Calculated properties

formula & symmetry & method & result \\
\hline
Cu3 La3 Sb4 & I$\bar{4}$3d & r2SCAN+rVV10 & net moment 0.00 μB/atom \\
BaAl2S4 & Cccm & r2SCAN, with faces that a learned potential relaxed and DFT didn't & formation energy of a 5 nm particle, from slabs that a learned potential relaxed and DFT didn't -1.623 eV per atom \\
ordered Hg$_{0.5}$Cd$_{0.5}$Se & I$\bar{4}$2d & r2SCAN+rVV10 & density 6.81 g/cm³; energy above competing phases 17 meV/atom; cohesive energy 2.34 eV/atom \\
Ag1 I3 Pb1 & R$\bar{3}$ & r2SCAN+rVV10 & net moment 0.00 μB/atom \\